Calculations on Sr2ZrO2S2 (#139) with r2SCAN yield an effective mass of holes in the a–b plane of 1.0 m₀ and a hole effective mass along c of 0.69 m₀.
With r2SCAN, we obtain for YAl2N3 (Cmc21) a hole effective mass along c of 1.1 m₀, a b-axis hole mass m_h,b of 1.4 m₀ and a m*_h,a of 2.2 m₀.
With r2SCAN+U, we obtain for SrCrF6 (#148) an effective mass of holes in the a–b plane of 10 m₀ and a hole effective mass along c of 16 m₀.
With r2SCAN+rVV10, we obtain for C7H6ClNO5 (#2) a valence-band hole effective mass at an angle of 8° to c of 3.3 m₀ and a hole mass 11° off the (010) normal of 7.9 m₀.
Calculations on NiTe2O5 (#62) with r2SCAN+U yield a b-axis hole mass m_h,b of 2.1 m₀ and a m*_h,a of 2.2 m₀.
Calculations on Y3Ag3HfSe8 (R-3m) with r2SCAN+rVV10 yield an effective mass of holes in the a–b plane of 0.68 m₀ and a hole effective mass along c of 0.46 m₀.
With r2SCAN+rVV10, we obtain for CH4CsN3 (Pnma) a m*_h,a of 1.7 m₀, a hole effective mass along c of 3.1 m₀ and a b-axis hole mass m_h,b of 5.0 m₀.
Calculations on NaBaSc(BO3)2 (R-3) with r2SCAN yield an effective mass of holes in the a–b plane of 1.4 m₀.
With r2SCAN+rVV10, we obtain for Rb2AuAsS4 (P21/m) a b-axis hole mass m_h,b of 0.47 m₀, a m*_h,a of 3.1 m₀ and an effective hole mass along the ab-plane normal of 23 m₀.
Calculations on C20H24N2O10 (P-1) with r2SCAN+rVV10 yield a m*_h,a of 0.83 m₀ and a b-axis hole mass m_h,b of 12 m₀.
Calculations on HSO3F (#19) with r2SCAN+rVV10 yield a hole effective mass along c of 1.9 m₀.
With r2SCAN, we obtain for Hf3Ni4As4 (#121) an effective mass of holes in the a–b plane of 0.69 m₀ and a hole effective mass along c of 0.67 m₀.
With r2SCAN+rVV10, we obtain for Cs2RbTlI4 (#10) a m*_h,a of 2.4 m₀, a b-axis hole mass m_h,b of 2.8 m₀ and an effective hole mass along the ab-plane normal of 4.5 m₀.
With r2SCAN, we obtain for AgBi3S5 (C2/m) a b-axis hole mass m_h,b of 0.50 m₀, a hole effective mass along a* of 0.72 m₀ and a hole effective mass along c of 3.0 m₀.
With r2SCAN, we obtain for CsLiUF8 (I-4) an effective mass of holes in the a–b plane of 9.2 m₀.
With r2SCAN, we obtain for PbCdS2 (#166) an effective mass of holes in the a–b plane of 1.0 m₀ and a hole effective mass along c of 0.30 m₀.
With r2SCAN, we obtain for AgCuF3 (#2) a valence-band hole effective mass at an angle of 2° to c of 4.2 m₀, a hole effective mass at 43° from the b axis of 6.5 m₀ and a valence-band hole effective mass at an angle of 43° to the reciprocal axis a* of 7.2 m₀.
Calculations on CsCl2 (#139) with r2SCAN+rVV10 yield an effective mass of holes in the a–b plane of 11 m₀ and a hole effective mass along c of 0.51 m₀.
With r2SCAN+rVV10, we obtain for SiTe (#8) a valence-band hole effective mass at an angle of 8° to c of 0.20 m₀, a valence-band hole effective mass at an angle of 8° to the reciprocal axis a* of 1.1 m₀ and a b-axis hole mass m_h,b of 3.8 m₀.
With r2SCAN+U, we obtain for Li5CoCl8 (#65) a b-axis hole mass m_h,b of 2.8 m₀, a hole effective mass along c of 4.2 m₀ and a m*_h,a of 4.4 m₀.
With r2SCAN+rVV10, we obtain for Ag2AsCl5 (P1) an effective hole mass along a direction 14° from the a axis of 0.54 m₀ and a hole effective mass at 11° from [1−10] of 1.4 m₀.
With r2SCAN+rVV10, we obtain for PrSI (R-3m) an effective mass of holes in the a–b plane of 1.2 m₀ and a hole effective mass along c of 0.63 m₀.
With r2SCAN+rVV10, we obtain for Na3ScBr6 (#163) an effective mass of holes in the a–b plane of 7.0 m₀ and a hole effective mass along c of 3.4 m₀.
Calculations on CsSmW2O8 (P-3m1) with r2SCAN yield an effective mass of holes in the a–b plane of 5.5 m₀ and a hole effective mass along c of 5.3 m₀.